Hf2Zr2S7Se in P3m1; r2SCAN+D3(BJ); calculated band gap: 0.77 eV
Nb3CrAl2Si2 in #156; GGA-PBEsol (remark: without LO-TO splitting); highest zone-center phonon frequency: 455 cm⁻¹
CuAgAl2Te4 in #40; sX-LDA (remark: doubtful: it includes the strain energy of another functional's geometry); energy relative to the I-4 order: 74.38 meV/atom
Mg3Hg2STe4 in R3m; GGA-PBEsol; calculated smallest direct gap: 0.352 eV